DFT results

With PBEsol on HSE06 geometries, we obtain for Y$_{\mathrm{Hf}}$–H$_{\mathrm{i}}$ in ordered Hf$_{0.5}$Zr$_{0.5}$O$_2$ (Pc) (polar orthorhombic phase, Hf and Zr in alternate (001) planes, charge +1, spin 1/2, about C1 symmetry, nucleus: Zr with 7 O at 2.09 to 2.27 Å, 2.11 Å from the atom with the most spin) an e²qQ/h (⁹¹Zr) of -20.8 MHz and a site spin magnetisation (Voronoi-cell integration) of -0.008 electrons.
With RPBE//rev-vdW-DF2, we obtain for the reaction Ru(C2H5)Cp(CO)2* → Ru(cyclo[CCHCHCHCH])(C2H5)(CO)2* + H* on Ru(0001) precovered with 10.1 O per nm² (lateral cell area: 1.59 nm²) (remark: the reactant is unbound in this method, so this means little) a barrier height from the adsorbed reactant to the transition state of 0.24 eV.
With HSE, we obtain for Ni on Ga's site in zinc-blende GaAs (F-43m) (in its lowest form at each charge) a ΔE$_{form}$ at ε$_{vol}$ = -1.5% (hydrostatic), q = -2, E$_F$ at VBM of -27 meV, a change in defect formation energy at -2% biaxial strain in the (001) plane, most favorable orientation, charge state -2, Fermi level at the VBM of -222 meV and a ΔE$_{form}$ (-1% strain, uniaxial stress ∥ [110], q = -2, E$_F$ at VBM, most stable orientation) of -142 meV.
With ωB97M-V//ωB97X-D3(BJ), we obtain for CoH(PF$_3$)$_3$ + CH$_3$CH$_2$I → CoH(C$_2$H$_5$)I(PF$_3$)$_3$ (gas phase, oxidative addition) a quantum tunnelling correction factor at 100 °C from the Eckart model for the highest transition state of 1.1, a quantum tunnelling correction factor at 200 °C from the Eckart model for the highest transition state of 1.1, a quantum tunnelling correction factor at 300 °C from the Eckart model for the highest transition state of 1.1 and a quantum tunnelling correction factor at 400 °C from the Eckart model for the highest transition state of 1.
With ωB97M-V//ωB97X-D3(BJ), we obtain for the gas-phase dissociative ionization e⁻ + AsH2(hmds) → AsH(hmds) + H⁺ + 2 e⁻ (hmds: bis(trimethylsilyl)amido) (remark: not checked against measurements) a 0 K thermochemical limit for the reaction of 16.28 eV.
Calculations on a Be$_{\mathrm{C}}$ center in 4H-carborundum (4H polytype, charge +1, spin 3/2, on the quasi-cubic site of C, about C3v symmetry, nucleus: C with 4 Si at 1.87 to 1.89 Å, 3.17 Å from the atom with the most spin, mean of 3 alike) with r2SCAN on HSE06 geometries (remark: this charge is never the stable one) yield a site spin magnetisation (Voronoi-cell integration) of 0.055 electrons.
Calculations on the B-C pair (interstitial B and interstitial C) in Mo (Im-3m) (108-site supercell) with r²SCAN yield a B–C distance in the lowest-energy configuration found of 2.87 Å.
Calculations on B on Si's site next to interstitial Si in diamond cubic Si (Fd-3m) (net spin 0 μB at charge +1 and 1 μB at charge 0) with HISS (remark: one charge is never the lowest (negative U); the carrier changes its orbital on the way; such barriers missed their lab check, and real ones can be far lower) yield a classical hole capture barrier at charge 0 from the configuration coordinate diagram of 0.36 eV.
With GGA-PBEsol, we obtain for Nb_3 cluster on the clean α-Al$_2$O$_3$(0001) surface (lowest-energy geometry found, no chemical reaction with the support) (remark: the same calculation in r2SCAN+rVV10 missed its lab check; a much lower form may have been missed; the heaped form may be barely stable, or a saddle) an E$_b$/n relative to isolated adatoms (positive = attractive) of 1.74 eV, a reaction energy for cluster(N) → cluster(N−1) + isolated adatom, all adsorbed of 3.23 eV and an E$_f$/atom, referenced to the bulk metal of 2.47 eV.
Calculations on an O atom (bonded to 4 Al at 1.82 to 1.99 Å; 4.8 Å from the defect's centre; 1.6 Å into the amorphous Al2O3 from the interface) at an O vacancy with added 2 F (charge 0; 1.8 Å into the amorphous Al2O3 from the interface) in a stack of Al$_2$O$_3$ on SiO$_2$ (both amorphous) with HSE (remark: one small model of the interface; includes a wider rearrangement of the stack) yield a q_O (IAO, ground state) of -0.90 e.
With r²SCAN, we obtain for N on O's site with added F near the interface of amorphous Al2O3 on amorphous InGaZnO4 (2.5 Å into the amorphous InGaZnO4 from interface 1) (remark: one site in one model; one charge is only metastable; the glass itself may hold the carrier; includes a wider rearrangement of the stack; the same calculation in HSE06 missed its lab check) a trap energy E$_T$ − E$_V$ for the +3/+2 transition, with respect to the a-InGaZnO$_4$ valence band of 1.99 eV.
Calculations on an O atom (bonded to 1 Si at 1.61 Å and 2 Hf at 2.20 to 2.21 Å; 2.4 Å from the defect's centre; 0.1 Å into the amorphous SiO2 from the interface) at an O vacancy (charge 0; 0.7 Å into the monoclinic HfO2 from the interface) in a stack of amorphous SiO$_2$ with a monoclinic HfO$_2$(001) overlayer with PBEsol ΔSCF on HSE06 geometries (remark: atoms' shifts narrowly missed their lab check; one small model of the interface; includes this model's interface dipole) yield an O 1s XPS chemical shift from the mean line inside the monoclinic HfO$_2$ layer of the defect-free stack of 0.90 eV, an O 1s binding-energy shift excluding final-state screening, referenced to the average inside monoclinic HfO$_2$ without the defect of 0.28 eV and a final-state binding-energy shift ΔE$_{final}$ of O 1s w.r.t. the interior average of pristine monoclinic-phase HfO$_2$ of 0.62 eV.
With r²SCAN, we obtain for an O atom (bonded to 1 In, 1 Ga and 1 Zn; 3.40 Å from the defect) at an O vacancy (charge +2; the missing O was bonded to 2 In, 1 Ga and 1 Zn; nearest metals In at 2.3 Å, Zn at 2.5 Å, Ga at 2.8 Å, In at 2.8 Å and Ga at 3.0 Å) in In-Ga-Zn oxide (amorphous, 1:1:2 metal atomic ratio) (remark: not checked against measurements; a learned potential made the glass; without the cell's charged background, about 0.2 eV higher per unit of positive charge; with the core hole its sign may differ) an initial-state ΔBE(O 1s) vs. the O mean in the defect-free film of 0.01 eV and a ΔE$_B$(O 1s, initial state) with respect to the same site in the defect-free cell of 0.07 eV.
With PBEsol ΔSCF on r2SCAN+rVV10 geometries, we obtain for a surface N atom (bonded to 3 Al, and to C of the adsorbate; 0.1 Å above the adsorbate-free surface's top heavy atom) beside intact adsorbed W(CO)6 on bare AlN (10$\bar{1}$0) substrate (surface concentration Γ = 1.08 nm⁻²) (remark: its lab check passed, but had no case like this; at best metastable, as a reacted form is lower; a bond of the surface opens) a N 1s core-level binding energy (CLBE, from the surface's pre-adsorption vacuum level, aligned to one measured peak) of 402.71 eV and an E$_B$(N 1s) − E$_B$(substrate N 1s) of 1.36 eV.
Calculations on the removal of one surface atom as CH2(g) on H-terminated diamond(100)-(2×1), one H per dimer atom, after adsorption of 4.0 HF per nm² (A = 1.01 nm² per surface cell) with RPBE//r2SCAN+rVV10 (remark: not checked against measurements; a rebuilt layer, which a real surface needn't reach; an upper bound) yield a removal energy at the easiest site found, with any ligands taken from the surface of 5.08 eV.
With r²SCAN, we obtain for a vanadium-for-Rh substitution in cubic RhAl (rhodium aluminide) (Pm$\bar{3}$m) a partial charge on vanadium from Bader analysis of 0.32 e, a V site moment, m(V) of 2.21 Bohr magnetons, a relaxation volume ΔV$_{rel}$ of 2.8 Å³, a shortest vanadium-aluminum distance of 2.61 Å and a shortest vanadium-rhodium distance of 2.97 Å.
With HSE06 on r2SCAN geometries, we obtain for an H atom (of a hydroxyl; nearest O at 0.975 and 1.89 Å; its O has Zn at 1.97 Å (which has 4 O), In at 2.17 Å (6 O), In at 2.60 Å (6 O)) at interstitial H (charge -1; as a hydroxyl; nearest metals Zn at 2.4 Å, In at 2.6 Å, Ga at 2.6 Å, In at 2.7 Å and In at 2.9 Å) in In-Ga-Zn oxide (amorphous, 3:1:1 metal atomic ratio) (remark: such values missed their lab check, which had only other elements; a learned potential made the glass; metals trap two of the electrons, and in HSE06 such forms are almost never as stable as charge +1; includes a lasting rearrangement of the glass) a ²H quadrupole coupling C_Q (eQV_zz/h) of 0.263 MHz and an EFG asymmetry parameter η of 0.04.
Calculations on the second intermediate in the aqueous cleavage of the Si-N bond of Si(NH2)2(OH)-N(SiH3)2 (a cluster model of silicon nitride) by HO2⁻ (keeping its O-O bond) (3 further explicit waters, etchant at 1 mol/L, associative path; at this point: adduct) with B3LYP-D4/C-PCM yield a r(Si–N_leaving) of 2.064 Å.
Calculations on the reaction Ga-O-H* + TiCl4 → Ga-O-TiCl3* + HCl (next cycle's ligand exchange; following O-H* + GaMe3 → O-GaMe2* + CH4 and then O-GaMe2* + H2O → O-GaMe(OH)* + CH4 and then O-GaMe(OH)* + H2O → O-Ga(OH)2* + CH4; the grafted Ga is bonded to one O and one OH of the surface) on α-cristobalite SiO$_2$(101) surface with 4.9 single silanol groups/nm² (lateral cell size 1.63 nm²) with r2SCAN+rVV10 (remark: the starting surface has a lower form) yield a final length of the Ti-O bond formed in the reaction of 1.72 Å.
Calculations on an O atom (bonded to 2 In and 1 Ga at 1.82 to 2.10 Å) in amorphous In-Ga-O with In:Ga = 1:2 (undefected host, quenched structure no. 8) with r²SCAN (remark: such values missed their lab check; a learned potential made the glass) yield a ¹⁷O quadrupolar coupling constant C_Q of 5.69 MHz and an EFG asymmetry parameter η of 0.26.
With PBEsol on r2SCAN geometries, we obtain for Sb on Ir's site in IrO2 (P42/mnm) (remark: not checked against measurements) a Sb impurity formation energy, referenced to bulk Sb and bulk Ir of -1.04 eV.
With r²SCAN, we obtain for La migration by the vacancy mechanism in Au (Fm-3m) (on Au's site, paired with a vacancy of Au) (remark: not checked against measurements) a migration barrier in all three dimensions of 0.38 eV, a peak energy of the highest impurity–vacancy exchange step, measured from the most strongly bound impurity–vacancy pair of 0.14 eV and a solute–vacancy binding enthalpy at 0 K (positive when the pair is bound) of 0.40 eV.
Calculations on a Zn atom (bonded to 4 O; 2.03 Å from the defect) at an O vacancy (charge +2; the missing O was bonded to 1 In and 2 Zn; nearest metals Zn at 2.0 Å, Zn at 2.1 Å, In at 2.3 Å, Zn at 3.2 Å and In at 3.6 Å) in amorphous In-Zn-O with In:Zn = 5:1 with HSE06 on r2SCAN geometries (remark: such values missed their lab check; a learned potential made the glass) yield a C_Q(⁶⁷Zn) of -29.1 MHz.
Calculations on the reaction Sb (adatom) + Si (top layer) → Sb (top layer) + Si (adatom) (an adatom's exchange into the top layer) on clean Si(001)-2×1 at an in-plane strain of +1.5% (lateral cell area of 2.44 nm²) with rev-vdW-DF2//r2SCAN+rVV10 (remark: not checked against measurements; a bare dimer is flat rather than buckled in some state; on this stretched face a flat dimer may be lower) yield an energy change of the reaction of 0.06 eV.
With LC-ωPBE-D3(BJ)/SMD//B3LYP-D4, we obtain for the cleavage of the Ge-H bond of Ge(SiH$_3$)$_3$-H (a cluster model of SiGe) by OH⁻ with N(CH$_3$)$_4$⁺ in aqueous solution (+3 explicit H2O, [etchant] = 1 mol/L, preassociated, alternative path 2 (not the lowest), associative) (remark: this method missed its lab check; ωB97M-V's barriers for Ge and SiGe are far above those from measured etch rates) a largest free energy barrier at 25 °C measured from the reactants or any preceding minimum of 127.1 kJ/mol.
With r2SCAN + one-dimensional multiphonon theory with HSE06 coupling, we obtain for a Hf$_{\mathrm{Mg}}$ center in MgO (magnesia) (net magnetization 0 μB (q = +2), 1 μB (q = +1)) (remark: from an extrapolated curve; other routes probably dominate; such values missed their lab check badly, and real capture can be far faster) a direct non-radiative multiphonon capture cross-section for electrons at 300 K, defect initially in charge state +2 of 5.2e-17 cm².
With HSE06 ΔSCF, we obtain for an N atom (bonded to 3 Ga at 1.85 Å; 2.1 Å from the defect's centre; 3.5 Å into the GaN from the interface at the N face (000-1) of GaN) at a Ga vacancy (charge -2; spin moment 1 μB; 4.2 Å into the GaN from the interface at the N face (000-1) of GaN) in a stack of Al$_2$O$_3$ layer on the (0001) surface of GaN (remark: atoms' shifts narrowly missed their lab check; one small model of the interface; the glass has partly ordered; the mean of any spin-split line) a XPS binding-energy shift of N 1s from the same atom's defect-free value of -2.20 eV.
With B3LYP-D4/C-PCM with no outer waters, we obtain for aqueous-phase [MoO(C$_2$H$_4$NO$_2$)(OH)$_2$(H$_2$O)] (distorted octahedral, doublet, ligand bound by 1 amine N and 1 carboxyl O; ligand, in any protonation state: glycinate) a highest harmonic frequency of 3801 cm^-1.
With HSE, we obtain for interstitial oxygen close to the interface between Al$_2$SiO$_5$ and GaN(0001) (1.3 Å into the GaN from interface 2, the N face, (000-1), of GaN against Al2SiO5, bonded to 4 Ga at charge +2, bonded to 3 Ga at charge -2) (remark: one site in one model; this method missed its lab check) an isotropic N-14 hyperfine coupling constant of the atom with the largest spin density, charge state -1 of 24.9 MHz.
With r²SCAN, we obtain for Mn_B substitutional defect at a 30° Shockley partial with P core in cubic BP (boron monophosphide) (F$\bar{4}$3m) (Burgers vector 1/6⟨112⟩, line along ⟨110⟩, glide plane (111), core structure: glide set, with its core atoms paired along the line, one defect per 12.8 Å of line) a Mn nearest-neighbour distance at the dislocation core (q = 0) of 2.24 Å, a Loewdin partial charge of the manganese atom at the dislocation core, for overall defect charge 0 of 0.88 e, a Hirshfeld magnetic moment of Mn at the dislocation core in charge state 0 of 3.36 Bohr magnetons, a distance r from the core center, most stable site, charge state 0 of 2.5 Å and a ΔV/V (Voronoi) of its most favorable site in the clean core (q = 0) of 5.9 %.
Calculations on a polar o-phase (Pca21) ZrO$_2$ (001) film with 6 layers of metal ions and vacuum on both sides (polar axis [001], 1×2 slab with 2 OH⁻ added to the positively poled face and 2 H⁺ to the negatively poled face, 1 Zr replaced by Ba and 1 O removed per 53 Å² cell, Ba in the outermost cation layer of the negatively poled face) with PBEsol on r2SCAN+rVV10 geometries (remark: not checked against measurements; includes a lasting rearrangement of the host) yield a solution energy per Ba, taking up rock-salt BaO and giving off monoclinic ZrO$_2$ of -2.012 eV per Ba.
Calculations on the reaction AlH(CH3)2* → AlH(CH3)* + CH3* on Al-terminated γ-TiAl(110) precovered with 3.7 CH3CH(CH3)O per nm² (1.37 nm² cell) with optB88-vdW//rev-vdW-DF2 (remark: the same calculation in rev-vdW-DF2 missed its lab check on clean surfaces' barriers; the layer rearranges into a higher form than its reference, and a lower one may exist; the search may have missed a lower arrangement of the layer; the barrier may be far too high, as the top wasn't joined to the reactant; no saddle, as the path falls straight to the products; further bonds break past the saddle) yield a maximum energy along the proposed path relative to the separately adsorbed products of 1.47 eV.